uncharged aqueous species [As(H₃SiO₄)(OH)₂], trigonal pyramidal, singlet, ligand bound by 1 O, protonated at O ×3; ligand, in any protonation state: silicate; B3LYP-D4/C-PCM with no outer waters; r(O–H) for the most positive H: 0.969 angstrom; ZPE correction: 196.5 kJ/mol; number of atoms coordinated to As: 3
initially clean Si(100)-p(2×2) with buckled dimers after adsorption of 1.7 HBr molecules per nm², removal of one surface atom as SiBr(g), 1.18 nm² cell; HSE06//r²SCAN+rVV10 (remark: not checked against measurements; an upper bound); energy of removal at the most favourable site found, using surface ligands where any are needed: 6.04 eV
w-GaN with a 180° domain wall on (213̄0), an IDB* with a kink every 2½ cells, whose step moves those kinks, at +2% biaxial strain across the polar axis; r²SCAN+rVV10 (remark: not checked against measurements); domain wall energy: 344.4 mJ/m²; activation energy per unit area for moving the entire domain wall one step: 180.2 mJ/m²; field for barrierless sideways motion of the domain wall as a whole at T = 0 K: 23 MV/cm; difference in polarization between the domains on either side of the wall: 253.5 μC/cm2
interstitial H at the coincidence interface of C54 TiSi2(001) with Ru(0001), one solute atom per 0.79 nm², matched at 1:3 surface cells, rotated by 29.9°, Ru strained by 2% and 1.4%, with a the shortest axis and c the longest; PBEsol (remark: not checked against measurements; an idealized interface, with no sites tried inside the Ru); ground-state-site segregation energy from an interstitial site in bulk TiSi₂ (negative if energetically favourable): -0.09 eV
V_O+H complex in a-InGaO with In:Ga = 3:1, charge +1, with H bonded to Ga at 1.76 Å, In at 1.86 Å, and 2.58 Å from the nearest O; r²SCAN (remark: a learned potential made the glass; this method's wavenumbers just missed their lab check); highest harmonic vibrational frequency of H: 1372 cm-1; Bader charge of H: -0.43 e
Al₀.₂₅Ga₀.₇₅N with SiO₂ films on its polar faces, Al atom (bonded to 3 N at 1.81 to 1.83 Å; 1.1 Å into the Al0.25Ga0.75N from the interface at the metal face (0001) of Al0.25Ga0.75N) in a stack; PBEsol ΔSCF on HSE06 geometries (remark: atoms' shifts narrowly missed their lab check; one small model of the interface; the frozen core made Al's shifts 12% off in test molecules); ΔBE(Al 2p) vs. the Al₀.₂₅Ga₀.₇₅N interior mean: 0.59 eV; initial-state Al 2p CLS (vs. Al₀.₂₅Ga₀.₇₅N interior average): 0.49 eV; total minus initial-state Al 2p core-level shift (both relative to the mean line inside the Al₀.₂₅Ga₀.₇₅N): 0.10 eV
ZrO₂ (Pca2₁) doped with Si at 6.25% of the cation sublattice, (111) film at +1% biaxial strain, one quasi-random Zr30Si2O64 cell, uniform polarization reversal with the polar and spacer layers swapping roles; PBEsol (remark: not checked against measurements; the polar phase is strongly distorted); switching barrier E_b: 18.6 meV per formula unit; ΔE(reversed − initial), same dopant site occupancy: 0.0 meV per formula unit; ferroelectric polarization P_s along c, half of the total reversal 2P_s: 39.3 μC/cm2
pristine (0001) facet of β-phase Si₃N₄, C atom (in C2H5O; bonded to 3 H and C) of reacted EtOH (split into C2H5O (on Si) and H (on N)), coverage 0.67 per nm²; r²SCAN ΔSCF on r²SCAN+rVV10 geometries (remark: not checked against measurements; the surface is metastable, as it has a lower form; other products may be lower); core-level C 1s binding-energy shift (relative to C bonded to 3 H and C in gaseous EtOH): -0.78 eV; initial-state part of the C 1s shift (relative to C bonded to 3 H and C in gaseous EtOH): 0.25 eV; final-state (screening) part of the C 1s shift (relative to C bonded to 3 H and C in gaseous EtOH): -1.03 eV